DFT results

Crystal  Space group  Case  Theory  Remark  Extrinsic diffusion activation energy (fixed vacancy concentration) [eV]
AlNi  Pm-3m  Ru diffusion by exchange with a vacancy, replacing nickel, with a nickel-site vacancy as its partner  RPBE on r²SCAN geometries  the same calculation in r2SCAN missed its lab check  3.15
MoP  P-6m2  Co diffusion by exchange with a vacancy, replacing phosphorus, with a phosphorus-site vacancy as its partner  RPBE on r²SCAN geometries  the same calculation in r2SCAN missed its lab check; an upper bound  1.70
Al3Sc  Pm-3m  Mg diffusion by exchange with a vacancy, replacing aluminum, with an aluminum-site vacancy as its partner  RPBE on r²SCAN geometries  the same calculation in r2SCAN missed its lab check  0.97
Ti2AlN  P63/mmc  W migration by the vacancy mechanism, on Al's site, paired with a vacancy of Al  PBEsol on r²SCAN geometries  the same calculation in r2SCAN missed its lab check  1.03
B2Zr  P6/mmm  Co diffusion by exchange with a vacancy, replacing zirconium, with a zirconium-site vacancy as its partner  optB86b-vdW on r²SCAN geometries  the same calculation in r2SCAN missed its lab check; may not be converged with the cell's size; an upper bound; a lower path may be missing  4.22
AlRu  Pm-3m  Sn diffusion by exchange with a vacancy, replacing ruthenium, with a ruthenium-site vacancy as its partner  optB86b-vdW on r²SCAN geometries  the same calculation in r2SCAN missed its lab check; may not be converged with the cell's size; an upper bound  2.14
Si2Ti  Fddd  Ni diffusion by exchange with a vacancy, occupying the Ti lattice site, associated with a missing Ti atom, lattice constants in the order c > b > a  PBEsol on r²SCAN geometries  the same calculation in r2SCAN missed its lab check; an upper bound; may be too low, as another hop didn't converge  3.67
NZr  Fm-3m  Ru diffusion by exchange with a vacancy, replacing nitrogen, with a nitrogen-site vacancy as its partner  optB86b-vdW on r²SCAN geometries  the same calculation in r2SCAN missed its lab check  3.09
CTa  Fm-3m  Al diffusion by exchange with a vacancy, replacing carbon, with a carbon-site vacancy as its partner  DFT-r2SCAN  this method missed its lab check  2.11
N3Ta4  I4/mmm  Cu diffusion by exchange with a vacancy, atomically ordered alloy, impurity substituting for tantalum and paired with a vacant tantalum site  optB86b-vdW on r²SCAN geometries  the same calculation in r2SCAN missed its lab check  3.80
Al2Cu  I4/mcm  Sn diffusion by exchange with a vacancy, replacing aluminum, with an aluminum-site vacancy as its partner  PBEsol on r²SCAN geometries  the same calculation in r2SCAN missed its lab check; an upper bound  0.50
CoSi2  Fm-3m  Au diffusion by exchange with a vacancy, replacing silicon, with a silicon-site vacancy as its partner  optB86b-vdW on r²SCAN geometries  the same calculation in r2SCAN missed its lab check  0.44